{"formula": "clean Mo(110) surface", "case": "surface Mo atom (bonded to 10 Mo, and to 2 C and Ru of the adsorbate; 0.1 Å above the adsorbate-free surface's top heavy atom; one of 2 alike) beside intact adsorbed (2,4-dimethylpentadienyl)(ethylcyclopentadienyl)ruthenium, coverage 0.89 per nm²", "xc": "PBEsol ΔSCF on r2SCAN+rVV10 geometries", "remark": "its lab check passed, but had no case like this; partly dissociated, with a bond stretched by over 18%", "core-level Mo 3d5/2 binding energy (from the Fermi level, calibrated to one measured line) [eV]": 227.88, "core-level Mo 3d5/2 binding-energy shift (relative to the substrate's own line) [eV]": -0.01}